First-principles data

ordered WSe0.5S1.5 (space group Pm), holes by HSE06 + SOC → maximum power factor per unit relaxation time (PF/τ) at 300 K 5.7 ×10¹⁰ W/(m K² s), maximum power factor per unit relaxation time (PF/τ) at 600 K 17 ×10¹⁰ W/(m K² s), maximum power factor per unit relaxation time (PF/τ) at 900 K 30 ×10¹⁰ W/(m K² s)